Simulation summary

Crystal  Symmetry  System  Functional  Calculated band gap [eV]  measured
triclinic YSe2  P-1, #2  -  HSE06  2.39  -
monoclinic ordered In0.2Ga0.8As  Cm, #8  (0 1 0)-oriented surface, 8.1 Å thick  PBEsol  0.96  In0.2Ga0.8As (alloy, F-43m): band gap 1.13 eV (film, 300 K, direct; epitaxial single crystal on (100) GaAs, n = 1e17-1e18 cm-3, electroreflectance)